Computed values

PBEsol on HSE06 geometries predicts that a Sn–C defect pair (SnSi–CO) in alpha-quartz O2Si (P3_221, No. 154) (charge -1, spin 1/2, about C1 symmetry, nucleus: Sn with 3 O at 1.96 Å and 1 C at 2.02 Å, part of the defect, 2.02 Å from the atom with the most spin) has a net unpaired spin inside the atomic Voronoi polyhedron of 0.026 electrons. HSE06 gives a Fe–Zn defect pair (Fe_{i}–Zn_{Si}) in diamond cubic Si (Fd-3m, No. 227) (charge -1, spin 3/2, about C3v symmetry, nucleus: Si with 4 Si at 2.35 to 2.36 Å, 4.61 Å from the atom with the most spin, mean of 3 alike) a net unpaired spin inside the atomic Voronoi polyhedron of 0.005 electrons, a local s-channel spin population (PAW-sphere projection) of 0.001 electrons and a p-orbital spin population in the atom's PAW sphere of 0.003 electrons. DD-PBE0 on HSE06 geometries gives a H–La defect pair (H_{i}–La_{Hf}) in baddeleyite-type HfO2 (charge +1, spin 1/2, about C1 symmetry, nucleus: Hf with 7 O at 2.02 to 2.28 Å, 3.91 Å from the atom with the most spin) a net unpaired spin inside the atomic Voronoi polyhedron of 0.005 electrons. DD-PBE0 on HSE06 geometries predicts that antisite Si on the C sublattice (SiC) in 4H-CSi (4H polytype, charge +1, spin 1/2, on the quasi-cubic site of C, about C1 symmetry, nucleus: Si with 3 C at 1.87 to 1.88 Å and 1 Si at 2.16 Å, 2.16 Å from the atom with the most spin) has a net unpaired spin inside the atomic Voronoi polyhedron of 0.002 electrons. r²SCAN on HSE06 geometries predicts that a P–B defect pair (PSi–BSi) in β-N4Si3 (charge +1, spin 1/2, about C1 symmetry, nucleus: Si with 4 N at 1.71 to 1.82 Å, 1.82 Å from the atom with the most spin) has a net unpaired spin inside the atomic Voronoi polyhedron of -0.002 electrons.